DFT results

formula & system & method & remark & minimum energy thermochemically required for the reaction at 0 K [eV] \\
\hline
gas-phase dissociative ionization e⁻ + BBr3(thf) → BBr2(thf)⁺ + Br + 2 e⁻ & thf: tetrahydrofuran & r2SCAN-D4//ωB97X-D3(BJ) & not checked against measurements & 9.09 \\